Computed values

near-interfacial V_O in an amorphous SiO2/InGaZnO4 bilayer, both layers amorphous, distance to interface 2 = 2.2 Å, in a-InGaZnO4, nearest neighbors 1 × Ga, 2 × Zn
functional: HISS
remark: one site in one model; shallow levels aren't counted; the defect moves or rebonds away from this site; a lower structure may be missing
equilibrium trap charge state with EF at Ev of a-InGaZnO4: 2 e
stable charge q with the Fermi energy at the amorphous InGaZnO4 conduction-band edge: 0.00 e